Computed values

At the HSE level, Si_N in hexagonal BN shows a nearest-neighbour Si–B distance, charge state -1 of 1.88 Å and an off-centre displacement of the Si atom at charge -1 of 1.14 Å.
At the r²SCAN level, Si_i in B4C [Cm, No. 8] (remark: the guest may have taken a host atom's site) shows a nearest-neighbour Si–B distance, charge state 0 of 1.85 Å and a nearest-neighbour Si–B distance, charge state -2 of 1.83 Å.